Simulation summary

compound; space group; functional; result
hexagonal Ru7B3; P6_3mc, No. 186; r²SCAN; "one-dimensional r.m.s. amplitude of vibration of ruthenium atoms at 298 K 0.060 Å; one-dimensional r.m.s. amplitude of vibration of boron atoms at 298 K 0.077 Å"
rhombohedral PbZrO3; R-3, No. 148; r2SCAN+rVV10; "one-dimensional r.m.s. amplitude of vibration of lead atoms at 298 K 0.101 Å; one-dimensional r.m.s. amplitude of vibration of zirconium atoms at 298 K 0.094 Å; one-dimensional r.m.s. amplitude of vibration of oxygen atoms at 298 K 0.114 Å"